Within DFT-r2SCAN, MgIrGa5 in P4/mmm is found to have an ω_p of 5.05 eV, a root-mean-square Fermi velocity of 7.92 ×10⁵ m/s, an electrical resistivity times electron MFP of 16.8 ×10⁻¹⁶ Ω m², a plasma frequency along the direction where it is lowest of 4.41 eV, a maximum plasma frequency of 5.34 eV and a figure of merit ρλ along the optimal transport axis of 15.7 ×10⁻¹⁶ Ω m².
LaCuSb in P-6m2 was studied in DFT-r2SCAN, where its closest Cu–Sb contact distance equals 2.55 Å and its closest La–Cu contact distance equals 3.38 Å.